1. TaNi4Cu in No. 216: DFT (r2SCAN) mean Bader basin volume (Ta) 13.4 Å³, mean Bader basin volume (Ni) 11.2 Å³, mean Bader basin volume (Cu) 12.0 Å³
2. CaLaRh2 in Fm-3m: DFT (r2SCAN) reflectance (450 nm) 45 %, reflectance (550 nm) 46 %, reflectance (633 nm) 49 %, reflectance (650 nm) 52 %
3. MgTiCu4Zn2 in No. 123: DFT (r2SCAN) quadrupole coupling size (Ti) 6.95 MHz, highest NQR line (Ti) 1.49 MHz, field gradient Vzz (Cu) -0.33 ×10²¹ V/m², field gradient's asymmetry (Cu) 0.66, quadrupole coupling size (Cu) 1.78 MHz, highest NQR line (Cu) 0.951 MHz
4. ScCo4Al in No. 216: DFT (r2SCAN) states at the Fermi level 1.08 per eV per atom
5. CaAgIn2 in No. 63: DFT (r2SCAN) width of hyperbolic range 0.00 eV, mean interband ε2 from 800 to 2500 nm 37
6. W3FeB4 in Pmm2: DFT (r2SCAN) mean Bader basin volume (W) 12.8 Å³, mean Bader basin volume (Fe) 9.3 Å³, mean Bader basin volume (B) 7.9 Å³
7. h-yttrium orthoferrite in No. 185: r²SCAN+U energy above hull 25 meV/atom, density 5.11 g/cm³; vs observed: YFeO3 (perovskite, Pnma): density 5.667 g/cm³ (from unit-cell volume)
8. Hf5N4 in No. 166: DFT (r2SCAN) permittivity at 633 nm (ε1) -16, permittivity at 633 nm (ε2) 15